Computed values

r2SCAN run on As₂Ba₂Hg (Cmc2₁) finished: volume = 33 Å3/atom
mBEEF run on VMo4Sn (Cmmm) (remark: doubtful: it includes the strain energy of another functional's geometry) finished: formation energy from the elements = 0.1 eV per atom
HSE06 run on GeSb₂Te₄ (R3m), Rh substitutional on Sb (site 1 of 2), 1/8 substitution finished: computed largest gap near EF = 0.243 eV, computed occupied-unoccupied gap = 0.243 eV
PET-OMat-S (machine-learned potential) run on Au₃Cu₆Pd₂Pt (I4mm) finished: K0 = 153 GPa